Calculated properties

aqueous reaction H2O2 + H16GeOSi9 (SMILES O[Si]12[SiH2][SiH]3[SiH2][SiH]([SiH2][SiH]([SiH2]3)[GeH2]1)[SiH2]2) → H2O + H16GeO2Si9 (SMILES O[Si]12[O][GeH2][SiH]3[SiH2][SiH]([SiH2][SiH]([SiH2]3)[SiH2]1)[SiH2]2), undissociated molecules at 1 mol/L in pure water, no explicit solvent
functional: LC-ωPBE-D3(BJ)/SMD//B3LYP-D4
remark: checked against only a few measurements
free energy of reaction ΔG_r (T = 25 °C): -418.4 kJ mol⁻¹

amorphous Ga-Zn oxide (Ga:Zn = 1:5), O atom (bonded to 4 Zn; 3.14 Å from the defect) at an O vacancy (charge 0; the missing O was bonded to 1 Ga and 2 Zn; nearest metals Ga at 1.5 Å, Zn at 1.5 Å, Zn at 1.8 Å, Ga at 3.1 Å and Zn at 3.2 Å)
functional: r2SCAN
remark: not checked against measurements; a learned potential made the glass; with the core hole its sign may differ
O 1s XPS binding energy shift (initial-state approximation) referenced to the mean of all O sites in the defect-free film: 0.54 eV
O 1s binding energy shift in the initial-state approximation, relative to the same atom without the defect: -0.14 eV

transition state of the gas-phase abstraction MoH2(EtCp)2 + CH3 → MoH2(cyclo[C(CH2CH2)CHCHCHCH])(EtCp) + CH4, doublet path
functional: ωB97X-D3(BJ)
distance between the C and H atoms of the bond being broken: 1.33 angstrom
MBO of the breaking C–H bond: 0.52
r(C–H) for the bond being formed: 1.36 angstrom
Mayer bond order of the incipient C···H bond: 0.54

amorphous indium gallium oxide with an atomic In:Ga ratio of 2:1, In atom (bonded to 5 O at 2.08 to 2.24 Å), defect-free, quenched sample 3
functional: LAK on r2SCAN geometries
remark: such values missed their lab check, which had only other elements; a learned potential made the glass
¹¹⁵In NMR quadrupolar coupling parameter C_Q: 150 MHz

amorphous phase of In-Ga-Zn-O with 1:3:6 cation stoichiometry, In atom (with a share of the trapped electrons; neighbours O at 2.07, 2.18, 2.27 and 2.44 Å; nearest metal Ga at 2.59 Å; 2.16 Å from the defect) at an O vacancy holding one H (charge -1; as H on metal; the missing O was bonded to 1 In, 1 Ga and 2 Zn; nearest metals Zn at 1.9 Å, Zn at 2.0 Å, Ga at 2.0 Å, In at 2.2 Å and Zn at 2.8 Å)
functional: r2SCAN
remark: a learned potential made the glass; it may ionize in a larger cell; metals trap two of the electrons, and in HSE06 such forms are almost never as stable as charge +1
s-electron gain inside the atomic sphere vs. the same atom with no defect: 0.16

the product complex of the gas-phase ligand exchange NbF5 + SiCl(CH3)3 → NbClF4 + SiF(CH3)3, singlet
functional: PBE0-D3(BJ)//ωB97X-D3(BJ)
remark: not checked against measurements
H_rel (298 K, separated reactants as zero): -58.5 kJ mol⁻¹

N-terminated ε-TaN(10-11) surface with one N atom 0.8 Å below it replaced by Hf, Hf relaxes off the site
functional: r2SCAN+rVV10 on rescaled rev-vdW-DF2 geometries
remark: the same calculation in rev-vdW-DF2 missed its lab check on pure metals; reference state: metastable, as a structure with a displaced host atom lies over 1 eV lower
E_seg (vs. equivalent site 4.8 Å deep, negative when this site is preferred): -9.06 eV

substrate-free Hf0.5Zr0.5O2 film 6 cation layers thick, cut parallel to the (100) plane of the antipolar Pbca crystal, indexed on a 10.0 × 5.2 × 5.1 Å cell, Hf and Zr in alternate planes, with 2 HCl taken up on each face per 27 Å² cell
functional: one-shot HSE06 on r2SCAN+rVV10 orbitals and geometries
remark: not checked against measurements; sensitive to the arrangement of H; the k-mesh can miss a band edge
electron affinity from the bulk CBM, averaged over both surfaces: 3.91 eV

SiOₓ glass (x = 1.5, simulated as Si44O66), one Ar atom, at one cell's lowest site, centred 3.26 Å from the nearest atom of the undisturbed glass, closest contact Ar to O 3.27 Å
functional: PBE0-D3(BJ) on r2SCAN+rVV10 geometries
remark: not checked against measurements; the glass is a bond-switching model
energy of solution from the gas phase (negative if energetically favourable): -0.21 eV

c-diindium trioxide, Te on the O site (Te(O)), net spin 1 μB at charge +3 and 0 μB at charge +2, in a metastable form at charge +3
functional: HSE06
remark: it has rearranged away from the named sites; one charge is never the lowest (negative U); one vibration describes it poorly; such barriers missed their lab check, and real ones can be far lower
classical barrier to electron trapping by the defect in charge state +3, from configuration-coordinate curves: 0.26 eV
Marcus electron-capture barrier, q = +3: 0.19 eV

H-terminated InN(0001)-(2×2) with N adatoms, reaction NH2(g) + H* → NH3(g) (abstraction by a radical) at a surface N adatom, 1.30 nm² cell
functional: transition-state theory on HSE06-D3(BJ)//r2SCAN+rVV10
remark: r2SCAN+rVV10 missed its lab check on barriers; the products lie above the transition state; the surface has already gained unpaired spins
log10(k/s⁻¹) from the adsorbed state at 400 °C: 10.9
log10(k/s⁻¹) from the adsorbed state at 550 °C: 11.4
log10(k/s⁻¹) from the adsorbed state at 700 °C: 11.7

surface reaction Si3H8* → SiH3SiH2SiH2* + H* over NiSi(111) (Ni/Si termination) at an iPr-amd coverage of 1.3 per nm², 1.54 nm² cell, iPr-amd: N,N'-diisopropylacetamidinate
functional: rev-vdW-DF2
remark: this method missed its lab check on clean surfaces' barriers; getting through the layer probably has a higher barrier
reverse activation energy relative to the separately adsorbed products: 1.27 eV
transition-state energy referenced to the vapour-phase reactant: -0.43 eV